[WC] FeB-type TiSi (Pnma), -0.5% equibiaxial strain in (001): mean density of states in a window of roughly ±0.2 eV centred on E_F = 0.312 states/eV per atom
[DFT (r2SCAN)] Cd2Ti (P6/mmm): mean density of states in a window of roughly ±0.2 eV centred on E_F = 0.968 states/eV per atom, average band velocity magnitude at E_F = 2.647 10⁵ m/s, spin polarization near the Fermi level = 54.43 %, maximum spin magnetic moment on a single atom = 1.311 Bohr magnetons
[BLYP] Zn4PtIr2 (Cmmm): mean density of states in a window of roughly ±0.2 eV centred on E_F = 0.396 states/eV per atom
[r2SCAN+rVV10] NbSi (Pnma): mean density of states in a window of roughly ±0.2 eV centred on E_F = 0.514 states/eV per atom
[hybrid DFT (HSE06)] Zn2TaSi (P4/mmm): mean density of states in a window of roughly ±0.2 eV centred on E_F = 0.425 states/eV per atom, average band velocity magnitude at E_F = 6.725 10⁵ m/s, G_VRH = 60.93 GPa, VRH-averaged elastic modulus E = 159.9 GPa, second-order elastic constant C11 = 229.2 GPa, second-order elastic constant C12 = 97.11 GPa
[hybrid DFT (HSE06)] RhW3 (Pm-3m): mean density of states in a window of roughly ±0.2 eV centred on E_F = 0.803 states/eV per atom, average band velocity magnitude at E_F = 6.578 10⁵ m/s
[DFT (PBEsol)] PbHgCuAgTe4 (I-4), with the lattice vectors of AgCuHgGeTe4: mean density of states in a window of roughly ±0.2 eV centred on E_F = 0.223 states/eV per atom
[rMS-RPBEl] AgPdNb4 (Cmmm): mean density of states in a window of roughly ±0.2 eV centred on E_F = 0.556 states/eV per atom